First-principles data

| Compound | Symmetry | Functional | Remark | Result |
|---|---|---|---|---|
| Ga4AlP5 | R3m, #160 | PBEsol | - | lowest q = 0 optical phonon frequency ν_opt (minus sign if imaginary) 57.92 1/cm |
| MnFe4Ni5 | P4/m, #83 | MACE-MPA-0 (machine-learned potential) | - | lowest q = 0 optical phonon frequency ν_opt (minus sign if imaginary) 159.4 1/cm |
| Al2NP | Pmc21 | PET-OMAD-S+D3(BJ) (machine-learned potential) | - | lowest q = 0 optical phonon frequency ν_opt (minus sign if imaginary) 119.4 1/cm |
| CoPSe | Pca21, #29 | PBEsol | - | lowest q = 0 optical phonon frequency ν_opt (minus sign if imaginary) 156.8 1/cm |
| Ba2SrS3 | P-3m1, #164 | PET-MAD-S 1.6 (machine-learned potential) | - | lowest q = 0 optical phonon frequency ν_opt (minus sign if imaginary) 67.99 1/cm |
| Cs4TeHI | I4mm, #107 | PBEsol | - | lowest q = 0 optical phonon frequency ν_opt (minus sign if imaginary) 25.22 1/cm |
| Sr2Pd3 | Cmce, #64 | PBEsol | - | lowest q = 0 optical phonon frequency ν_opt (minus sign if imaginary) 51.32 1/cm |
| SbSeO | C2 | r2SCAN+D3(BJ) | - | lowest q = 0 optical phonon frequency ν_opt (minus sign if imaginary) 61.99 1/cm |
| HfFe4Ge2 | P42/mnm, #136 | PBEsol | - | lowest q = 0 optical phonon frequency ν_opt (minus sign if imaginary) 79.18 1/cm |
| TiNbMnRu | F-43m, #216 | PET-OMat-S (machine-learned potential) | - | lowest q = 0 optical phonon frequency ν_opt (minus sign if imaginary) 212.2 1/cm |
| TiNbSb | I4mm | PBEsol | - | lowest q = 0 optical phonon frequency ν_opt (minus sign if imaginary) 174.4 1/cm |
| W2GeSi3 | Immm | SevenNet-l3i5 (machine-learned potential) | - | lowest q = 0 optical phonon frequency ν_opt (minus sign if imaginary) 65.39 1/cm |
| HfZr2MoC4 | C2/m | PBEsol | - | lowest q = 0 optical phonon frequency ν_opt (minus sign if imaginary) 135.4 1/cm |
| RaAg2SiSe4 | I222, #23 | PET-MAD-S 1.6 (machine-learned potential) | doubtful: it relaxed to a cell whose proportions differ from the given one's by over 8% | lowest q = 0 optical phonon frequency ν_opt (minus sign if imaginary) 35.18 1/cm |
| Pb3S2Se | P21/m, #11 | PBEsol | - | lowest q = 0 optical phonon frequency ν_opt (minus sign if imaginary) 38.58 1/cm |
| In4GaAs2Sb3 | Imm2, #44 | PET-OMat-S (machine-learned potential) | - | lowest q = 0 optical phonon frequency ν_opt (minus sign if imaginary) 32.71 1/cm |
| NiIn2 | Fddd, #70 | PBEsol | - | lowest q = 0 optical phonon frequency ν_opt (minus sign if imaginary) 52.38 1/cm |
| BaMgY2O5 | Immm | PBEsol | - | lowest q = 0 optical phonon frequency ν_opt (minus sign if imaginary) 52.64 1/cm; orientationally averaged electronic relative permittivity εr,∞ 4.352; direction-averaged n(0) 2.086 |
| TaNb2W2Mo | Cmmm, #65 | PBEsol | - | lowest q = 0 optical phonon frequency ν_opt (minus sign if imaginary) 62.84 1/cm |
| BaSrCu2Si2 | P-3m1, #164 | PET-OMAD-S (machine-learned potential) | - | lowest q = 0 optical phonon frequency ν_opt (minus sign if imaginary) 64.38 1/cm |
| Co2Pt3Cu | P4/mmm | EAM (force field) | - | lowest q = 0 optical phonon frequency ν_opt (minus sign if imaginary) 64.34 1/cm |
| La2Fe3 | P-3m1, #164 | PET-OMat-S (machine-learned potential) | doubtful: it relaxed to a cell whose proportions differ from the given one's by over 8% | lowest q = 0 optical phonon frequency ν_opt (minus sign if imaginary) 52.96 1/cm |
| ScCoFeGe2 | I-4m2, #119 | PBEsol | - | lowest q = 0 optical phonon frequency ν_opt (minus sign if imaginary) 140.8 1/cm |
| ZrSnS3Se | Cm | rVV10 | - | lowest q = 0 optical phonon frequency ν_opt (minus sign if imaginary) 38.93 1/cm |